Computed values

MnFeB₂O₆ (P1̄)
functional: r²SCAN+SOC
MCA constant: 1.19 MJ/m³
E_MCA: 0.34 meV per magnetic atom
spin part of the magnetisation: 0.13 T

Mo3CrGa2C2 (P3m1)
functional: r2SCAN meta-GGA
remark: metallic, and in good metals electrons carry most of the heat
K/μ: 1.81
longitudinal sound velocity: 6.37 km/s
transverse elastic wave velocity vt: 3.59 km/s
mean sound velocity vm: 3.99 km/s
Debye characteristic temperature: 507 K
minimum lattice contribution to the thermal conductivity: 1.4 W/mK

Li2Cu2TeO6 (C2/m)
functional: r²SCAN+U
energy above the convex hull: 0.0 meV per atom
ρ: 5.16 g/cm3
formation energy with SOC: -1.414 eV/atom

Sc4SiTe3 (P2/c)
functional: r2SCAN meta-GGA
ρλ figure of merit along the worst transport axis: 40.2 ×10⁻¹⁶ Ω m²

SbP5O14 (Pnma)
functional: r2SCAN meta-GGA
per-atom electron population of the occupied Sb(5s) states: 1.8
occupied Sb 5s band centre relative to the VBM: -4.80 eV
per-atom electron population of the occupied Sb(5p) states: 1.1
occupied Sb 5p band centre relative to the VBM: -5.28 eV
per-atom electron population of the occupied P(3p) states: 1.1
occupied P 3p band centre relative to the VBM: -6.13 eV

intermetallic CaLaZn₂Ga₂ (P3̄m1)
functional: r2SCAN meta-GGA
per-atom electron population of the occupied Ga(4s) states: 1.4
DOS-weighted average of E − EF over occupied Ga 4s states: -6.12 eV
per-atom electron population of the occupied Ga(4p) states: 3.1
DOS-weighted average of E − EF over occupied Ga 4p states: -1.66 eV

Y₅IrTe₄ (yttrium iridium telluride) (I4/mmm)
functional: HSE06 hybrid DFT
calculated bandgap energy: 0.00 eV

Sc₃BiSb₂ (scandium bismuth antimonide) (Immm)
functional: r²SCAN+rVV10
per-atom electron population of the occupied Sc(3d) states: 1.8
DOS-weighted average of E − EF over occupied Sc 3d states: -2.18 eV
per-atom electron population of the occupied Bi(6s) states: 1.7
DOS-weighted average of E − EF over occupied Bi 6s states: -11.06 eV
per-atom electron population of the occupied Bi(6p) states: 4.0
DOS-weighted average of E − EF over occupied Bi 6p states: -2.44 eV

Ba₃PrRhO₆ (barium praseodymium rhodium oxide) (R3̄c)
functional: r2SCAN meta-GGA
ab-plane hole mass: 6.7 mₑ
hole effective mass along c: 4.2 mₑ

LaAgZnF₆ (lanthanum silver zinc fluoride) (P4₂nm)
functional: r2SCAN meta-GGA
average volume per atom: 16.0 Å³ per atom

Ba₄InGe₃ (barium indium germanide) (Pmm2)
functional: r2SCAN meta-GGA
incompressibility: 30 GPa

intermetallic HfCu₂ (P6/mmm)
functional: r2SCAN meta-GGA
average QTAIM charge of Hf: 1.38 e
average QTAIM charge of Cu: -0.69 e